Compound  Space group  Case  Method  Remark  Result
4H-silicon carbide  P6₃mc  complex formed by a Si-on-C antisite and an O interstitial  HSE06  the host may rearrange around Si_C–O_i(+4); Si_C–O_i(+4) may not be converged  Eb ((Si_C-Oᵢ)⁴⁺ from Si_C⁺ + Oᵢ⁺ + 2 h⁺, energy cost of separating the pair) 3.22 eV
ordered Hf₀.₅Zr₀.₅O₂  Pc  complex formed by a H interstitial and a H interstitial, an ordered alloy  HSE06  -  Eb ((Hᵢ-Hᵢ)²⁺ from Hᵢ⁺ + Hᵢ⁺, energy cost of separating the pair) -0.14 eV; Eb ((Hᵢ-Hᵢ)⁰ from Hᵢ⁻ + Hᵢ⁺, energy cost of separating the pair) 0.27 eV; Eb ((Hᵢ-Hᵢ)²⁻ from Hᵢ⁻ + Hᵢ⁻, energy cost of separating the pair) 0.35 eV